Formula, Symmetry, Case, Theory, Remark, Isotropic ¹¹¹Cd hyperfine coupling a [MHz], Axial ¹¹¹Cd hyperfine coupling b (A∥ = a + 2b) [MHz]
sapphire (Al2O3), -, "Cd at the Al position (CdAl), charge 0, spin 1/2, about C1 symmetry, nucleus: Cd with 6 O at 2.03 to 2.23 Å, part of the defect, 2.18 Å from the atom with the most spin", DD-PBE0 on HSE06 geometries, the isotropic part lacks core polarization, 480, -67.6
wurtzite GaN, P63mc, "Cd on Ga's site, charge 0, spin 1/2, about Cs symmetry, nucleus: Cd with 4 N at 2.14 to 2.26 Å, part of the defect, 2.26 Å from the atom with the most spin", r²SCAN on HSE06 geometries, the isotropic part lacks core polarization, 253, -32.4